crystal & symmetry & method & minimum direct energy gap less the fundamental gap with the dielectric-dependent hybrid DD-r²SCANH [eV] \\
\hline
Sb2Se2S & Pnma, #62 & DD-r2SCANH with spin-orbit coupling & 0.12 \\
chalcopyrite AgAlSe2 & I-42d & DD-r2SCANH with spin-orbit coupling & 0.00 \\
BiAl(BO3)2 & C2 & DD-r2SCANH with spin-orbit coupling & 0.22 \\
ZnGaAsS & R3m, #160 & DD-r2SCANH with spin-orbit coupling & 0.00 \\
ordered Ga0.5Al0.5N & P3m1, #156 & DD-r2SCANH with spin-orbit coupling & 0.00 \\
YTa(PO4)2(SO4) & Cc, #9 & DD-r2SCANH with spin-orbit coupling & 0.00 \\
Cs2LiCl3 (cesium lithium chloride) & Cmcm, #63 & DD-r2SCANH with spin-orbit coupling & 0.00 \\
Sc6MoO12 & R-3 & DD-r2SCANH with spin-orbit coupling & 0.09 \\